First-principles data

At the DFT (r2SCAN) level, ordered Sn₀.₂₅Ge₀.₅Si₀.₂₅ [Pc] shows a magnetization M of 0.00 μB/atom. According to r²SCAN, against HSE06's band edges, an interstitial hydrogen atom (Hᵢ) in AlAuBe₂Te₄ [I-42m] has an E_C − E_D of 1.46 eV, an acceptor ionization energy ΔE_A from the valence band edge of 0.63 eV, a depth ΔE of the deepest defect level from the closer of E_c and E_v of 0.63 eV and a defect formation energy of interstitial hydrogen in the +1 charge state for E_F at the top of the valence band of 1.19 eV. According to DFT (r2SCAN), Ga₅Sb₃O₁₂ [Ia-3d] has a calculated E_g^dir of 2.99 eV. At the r²SCAN+rVV10 level, CaMg2Mn2(CN2)5 [C2/m] shows a m_e* of 1.73 m0.